Crystal  Space group  Case  Method  Remark  Result  experimental value
CdBeGe₂As₄  I-4  -  hybrid DFT (HSE06)  -  ΔH_f -0.15 eV per atom  -
ScEr₃S₆  P2₁/m  -  a fit to the RPA's screening (on r2SCAN's bands)  -  inverse range of the dielectric screening 1.30 Å⁻¹  -
In₂Ca  P6₃/mmc  -  optB86b-vdW  -  ΔH_f -0.49 eV per atom  -
Ho2Hg3Pb3  Pmmm  -  DFT (r2SCAN)  4f moments left out  net spin moment 0.00 μB/atom  -
B₂O₃-II  -  temperature: 300, grain: 1  hybrid DFT (HSE06)  -  highest principal lattice thermal conductivity at 300 K from the Peierls–Boltzmann equation with the HSE06 hybrid functional 128.07 W/mK; κ_L,avg (300 K, isotopically pure, BTE, HSE06) 125.62 W/mK; Γ_4ph/Γ_total of heat-carrying modes (300 K, BTE, HSE06) 2.2 %; phonon mean free path at 50% cumulative lattice thermal conductivity at 300 K (BTE, HSE06) 182.4 nm; κ_L along a at 300 K (HSE06, BTE) 127.49 W/mK; HSE06 phonon thermal conductivity in the b direction at 300 K from Boltzmann transport theory 111.52 W/mK  B2O3 (amorphous): thermal conductivity = 0.58 W/(m K) (300 K)
MgFeO(BO3)  Pnma  -  r2SCAN+U  -  largest site-resolved magnetic moment 3.97 μB; μ_0M_s 0.00 T; energy change from FM to the most stable non-FM ordering -19 meV per magnetic atom  -
In3AsS2  Pmn21  -  hybrid DFT (HSE06)  -  theoretical minimum direct band gap 1.46 eV  -
InBa₃N  Amm2  -  DFT (r2SCAN)  -  G-modulus 9 GPa; modulus of elasticity in tension 24 GPa  -
rhombohedral FeBiO₃  -  -  hybrid DFT (HSE06)  -  optical birefringence at a wavelength of 193 nm based on the HSE06 electronic structure 0.049; real part of the complex refractive index at 193 nm from HSE06 bands 2.38  -
Ta₆Ca₃O₁₁  P-3m1  -  r2SCAN+rVV10  -  G-modulus 66 GPa; modulus of elasticity in tension 178 GPa  -
Al₂GaTe₃(20-1) surface  C2/m  -  r2SCAN+D4  -  VBM depth below vacuum 5.18 eV  -
LiSc2Os  Fm-3m  -  DFT (r2SCAN)  -  net spin moment 0.00 μB/atom  -
Ga₂MgSiN₄  I-42m  -  DFT (r2SCAN)  -  theoretical energy band gap 3.32 eV  -
Cd₂Zr₃O(211) surface  P4₁32  -  r2SCAN+rVV10  -  work function Φ 3.61 eV  -
CuPt₂Ti  I4/mmm  -  DFT (r2SCAN)  -  rms group velocity of electrons at the Fermi energy 5.45 10⁵ m/s; Drude plasma frequency for E ∥ a 3.98 eV; b-axis plasma frequency 3.98 eV; plasma energy along the c direction 6.21 eV  -
Zr₇Sr₂O₁₆  R-3  temperature: 300, mass of: Sr, mass: 137.3  Boltzmann equation in r2SCAN, with Sr's mass set to 137.3  -  coherence fraction κ_C/(κ_P + κ_C) at 300 K from r2SCAN BTE calculations with one element's mass modified 14.00 %; four-phonon contribution to the total scattering rate of heat-carrying phonons at 300 K with one element's mass modified (BTE, r2SCAN) 4.0 %; mean free path above which phonons carry half of the heat at 300 K (Boltzmann transport equation, r²SCAN, altered mass for one element) 40.8 nm; BTE-calculated LTC along the a axis at 300 K using r2SCAN with one element assigned a different mass 4.67 W/mK; κ_L along b at 300 K (r2SCAN, phonon BTE, modified mass for one element) 4.67 W/mK; c-axis lattice thermal conductivity at 300 K from the Boltzmann transport equation in r2SCAN with the atomic mass of one element altered 5.42 W/mK  -
Fe₂Ge₃(11-20) surface  R-3c  -  DFT (r2SCAN)  -  E_surf 0.99 J/m²  -
stannite SnZnAg₂S₄  -  -  Boltzmann equation in r2SCAN  -  relative coherence contribution to the lattice thermal conductivity at 300 K (BTE, r2SCAN) 9.48 %; κ_L,max/κ_L,min at 300 K (r2SCAN, BTE) 1.87; smallest principal value of the lattice thermal conductivity tensor at 300 K from the Boltzmann transport equation with r²SCAN 0.84 W/mK; mean relative phonon linewidth at 300 K (BTE, r2SCAN) 4.04 %; average κ_L (r2SCAN, 300 K) 1.33 W/mK  -
PdNbTi₂  P4/mmm  -  DFT (r2SCAN)  -  rms group velocity of electrons at the Fermi energy 4.53 10⁵ m/s; Drude plasma frequency for E ∥ a 5.49 eV; b-axis plasma frequency 5.49 eV; plasma energy along the c direction 3.94 eV  -
ScNi2Ga  Fm-3m  -  DFT (r2SCAN)  -  bulk modulus B 147 GPa  -
Y₂Te₄O₁₁  C2/c  -  r2SCANh  -  ε_s 21.2  -
PbHg₂SiP₄  I-4  -  hybrid DFT (HSE06)  -  theoretical energy band gap 0.60 eV  -
V₅S₈  C2/m  -  DFT (r2SCAN)  -  bulk modulus B 71 GPa  -
CdMg₂Te₃  Cc  temperature: 300, mass of: Mg, mass: 112.4  Boltzmann equation in r2SCAN, with Mg's mass set to 112.4  -  r2SCAN Boltzmann-transport lattice thermal conductivity κ_lat at 300 K, averaged over x, y and z, with the mass of one element artificially changed 6.14 W/mK; lattice thermal conductivity along the most conductive direction at 300 K (BTE, r2SCAN, atomic mass of one element changed) 6.55 W/mK; smallest principal component of the lattice thermal conductivity tensor at 300 K from the Boltzmann transport equation with r²SCAN and a modified mass for one element 5.78 W/mK; κ_lat anisotropy ratio (max/min) at 300 K from the r2SCAN phonon BTE with mass substitution on a single element 1.13; r2SCAN BTE isotope-pure κ_ph at T = 300 K, averaged over directions, with one element assigned a different mass 6.26 W/mK; mean fractional linewidth ⟨Γ/ω⟩ at T = 300 K from the phonon BTE (r2SCAN, one element assigned a different mass) 1.52 %  -